| crystal | space group | method | result |
|---|---|---|---|
| Ga<sub>4</sub>RhSr | Pmma, No. 51 | DFT-r2SCAN | electric field gradient (EFG) V<sub>zz</sub> at strontium nuclei -3.59 ×10²¹ V/m²; η of the EFG at Sr 0.85; size of the Sr NMR quadrupolar coupling C<sub>Q</sub> 26.5 MHz; highest Sr NQR frequency 4.14 MHz |
| Ni<sub>5</sub>SbP | P4/mmm, No. 123 | DFT-r2SCAN | electric field gradient (EFG) V<sub>zz</sub> at antimony nuclei 0.71 ×10²¹ V/m²; η of the EFG at Sb 0.00; size of the Sb NMR quadrupolar coupling C<sub>Q</sub> 9.34 MHz; highest Sb NQR frequency 2.80 MHz; electric field gradient (EFG) V<sub>zz</sub> at phosphorus nuclei 2.08 ×10²¹ V/m²; η of the EFG at P 0.00 |
| MgNi3Ga2 | P63/mmc | DFT-r2SCAN | electric field gradient (EFG) V<sub>zz</sub> at magnesium nuclei -0.64 ×10²¹ V/m²; η of the EFG at Mg 0.00; size of the Mg NMR quadrupolar coupling C<sub>Q</sub> 3.09 MHz; highest Mg NQR frequency 0.926 MHz; electric field gradient (EFG) V<sub>zz</sub> at gallium nuclei 7.03 ×10²¹ V/m²; η of the EFG at Ga 0.00 |
| Hf10NiSnSb4 | I422 | DFT-r2SCAN | electric field gradient (EFG) V<sub>zz</sub> at nickel nuclei 4.91 ×10²¹ V/m²; η of the EFG at Ni 0.00; size of the Ni NMR quadrupolar coupling C<sub>Q</sub> 19.2 MHz; highest Ni NQR frequency 9.62 MHz; electric field gradient (EFG) V<sub>zz</sub> at tin nuclei 7.93 ×10²¹ V/m²; η of the EFG at Sn 0.00 |